First-principles data

formula & symmetry & functional & formation energy [eV/atom] \\
\hline
monoclinic NaCuVF$_{7}$ & C2/c, monoclinic & HSE & -2.7 \\